Crystal & Functional & Remark & Result \\
\hline
Al(CH$_3$)ClF adsorbed on the Al/Ir-terminated IrAl(110) surface & rev-vdW-DF2 & - & length of the Al–Cl bond in the adsorbed state 2.33 Å; length of the Al–F bond in the adsorbed state 1.83 Å \\
AlH(CH$_3$)Cl adsorbed on the Al/Ni-terminated NiAl(110) surface & rev-vdW-DF2 & - & length of the Al–Cl bond in the adsorbed state 2.28 Å; length of the Al–H bond in the adsorbed state 1.88 Å \\
AlH(CH$_3$)$_2$Cl adsorbed on the Al/Rh-terminated RhAl(110) surface & rev-vdW-DF2 & a bond is so stretched that an adsorbate may be little more than its pieces; some starts fell apart, so it may be short-lived & length of the Al–Cl bond in the adsorbed state 2.30 Å \\